Calculations on Ga1 La2 Pd1 (P4/mmm) with PET-OMat-S (machine-learned potential) yield a lowest optical phonon at the zone centre (negative if imaginary) of 60.20 cm⁻¹. Calculations on Ge1 Si3 Ta1 W1 (P4mm) with DFT (r2SCAN) yield a lowest optical phonon at the zone centre (negative if imaginary) of 139.1 cm⁻¹. Calculations on Co3 S4 V1 (P-43m) (with the lattice vectors of VCo3Se4) with hybrid DFT (HSE06) yield a lowest optical phonon at the zone centre (negative if imaginary) of -89.23 cm⁻¹. Calculations on Ac4 N2 S3 (C2/m) with DFT (r2SCAN) yield a lowest optical phonon at the zone centre (negative if imaginary) of 61.78 cm⁻¹, a mean electronic relative permittivity of 5.494 and a long-wavelength refractive index (mean over directions) of 2.344. With BEEF-vdW, we obtain for CuAu-ordered CuInS2 (under biaxial strain of +3% in the (110) plane) a lowest optical phonon at the zone centre (negative if imaginary) of 62.59 cm⁻¹. Calculations on ordered MgSe0.5Te0.5 (P3m1) with DFT-PBEsol yield a lowest optical phonon at the zone centre (negative if imaginary) of 45.33 cm⁻¹, a mean lattice thermal conductivity at 300 K of 7.949 W/(m K), a lattice thermal conductivity across the c axis at 300 K of 8.427 W/(m K), a lattice thermal conductivity along the c axis at 300 K of 6.993 W/(m K) and a mean lattice thermal conductivity at 300 K with a single isotope of each element of 8.269 W/(m K). With CHGNet 0.3.0 (machine-learned potential), we obtain for InGaAl2N4 (I-4) (+3% biaxial strain in the (001) plane) a lowest optical phonon at the zone centre (negative if imaginary) of 143.8 cm⁻¹. With hybrid DFT (HSE06), we obtain for Ga2 La4 O1 (I4/mmm) a lowest optical phonon at the zone centre (negative if imaginary) of 11.17 cm⁻¹. With PET-OMat-S (machine-learned potential), we obtain for Ba3PtAu2Sb3 (R32) (on the lattice of Ba3PtAu2As3) a lowest optical phonon at the zone centre (negative if imaginary) of 34.47 cm⁻¹. With rVV10, we obtain for ordered LuSBr0.5I0.5 (Pmm2) a lowest optical phonon at the zone centre (negative if imaginary) of 43.89 cm⁻¹. Calculations on Al2 Au1 Pd1 Ta2 (C2/m) with SevenNet-l3i5 (machine-learned potential) yield a lowest optical phonon at the zone centre (negative if imaginary) of 30.56 cm⁻¹. Calculations on F6 Li2 Mo1 Na1 (R-3) (uniaxial [0001] strain of -1.5%) with LC-ωPBE yield a lowest optical phonon at the zone centre (negative if imaginary) of 113.4 cm⁻¹. Calculations on Ge1 O4 Zr1 (I4_1md) with MACE-MPA-0 (machine-learned potential) yield a lowest optical phonon at the zone centre (negative if imaginary) of 81.30 cm⁻¹. With DFT-PBEsol, we obtain for Al8 N5 P3 (P3m1) a lowest optical phonon at the zone centre (negative if imaginary) of 45.84 cm⁻¹. Calculations on A15 V3Si (uniaxial [111] strain of +0.8%) with DFT-PBEsol yield a lowest optical phonon at the zone centre (negative if imaginary) of 113.3 cm⁻¹. With DFT (r2SCAN), we obtain for Ag1 Au1 Rb2 Te2 (P-6m2) (with the lattice vectors of K2AgAuTe2) a lowest optical phonon at the zone centre (negative if imaginary) of 40.62 cm⁻¹. Calculations on Cu2 Hf1 (P6/mmm) with SG4 yield a lowest optical phonon at the zone centre (negative if imaginary) of 115.7 cm⁻¹. With HISS, we obtain for fluorite-type CoSi2 (Fm-3m) a lowest optical phonon at the zone centre (negative if imaginary) of 346.6 cm⁻¹. With DFT-PBEsol, we obtain for LaCuS2 (Pmma) a lowest optical phonon at the zone centre (negative if imaginary) of 26.76 cm⁻¹. With DFT-PBEsol, we obtain for Cu1 Mg3 Ni2 (P-3m1) a lowest optical phonon at the zone centre (negative if imaginary) of 109.2 cm⁻¹. Calculations on Au1 Ba2 Sr1 (Amm2) with MACE-MPA-0 (machine-learned potential) yield a lowest optical phonon at the zone centre (negative if imaginary) of 38.05 cm⁻¹. With vdW-DF3-opt1, we obtain for TlSiS3 (P-31m) a lowest optical phonon at the zone centre (negative if imaginary) of 24.87 cm⁻¹. With SevenNet-l3i5+D3(BJ) (machine-learned potential), we obtain for Cu2 Ge1 S3 Te1 Zn1 (Cm) ([001]–[010] shear strain: +1.5%) a lowest optical phonon at the zone centre (negative if imaginary) of 59.17 cm⁻¹. With PET-OMat-S (machine-learned potential), we obtain for TiTa3Si2 (Fmm2) (+0.5% biaxial strain in the (001) plane) a lowest optical phonon at the zone centre (negative if imaginary) of 103.4 cm⁻¹. With DFT-PBEsol, we obtain for monoclinic WO3 (P2_1/c) (remark: doubtful: this method may have relaxed the cell to another structure than the given one) a lowest optical phonon at the zone centre (negative if imaginary) of 27.09 cm⁻¹. With PET-OMat-S (machine-learned potential), we obtain for B2 RhAl (Pm-3m) (uniaxial [110] strain of -1%) a lowest optical phonon at the zone centre (negative if imaginary) of 266.3 cm⁻¹. Calculations on Cl4 Si1 (I-42m) (with the lattice vectors of SiBr4) with HSE06+D3 yield a lowest optical phonon at the zone centre (negative if imaginary) of 17.26 cm⁻¹. Calculations on BaSr (Cmmm) with DFT-PBEsol yield a lowest optical phonon at the zone centre (negative if imaginary) of 31.20 cm⁻¹, an electron-phonon coupling constant λ of 0.219 and an electrons' mean free path at 300 K of 11.69 nm. Calculations on Sn4S7Te (R3m) with PET-OMat-S (machine-learned potential) yield a lowest optical phonon at the zone centre (negative if imaginary) of 58.17 cm⁻¹. With Stillinger-Weber (force field), we obtain for ordered Hg0.25Zn0.75S (Cm) (0.5 GPa) a lowest optical phonon at the zone centre (negative if imaginary) of 69.43 cm⁻¹. Calculations on B1 Mn2 (I4/mcm) with HSEsol yield a lowest optical phonon at the zone centre (negative if imaginary) of 26.91 cm⁻¹. With PET-OMAD-S (machine-learned potential), we obtain for chalcopyrite CuInTe2 (uniaxial [100] strain of -1%) a lowest optical phonon at the zone centre (negative if imaginary) of 45.88 cm⁻¹.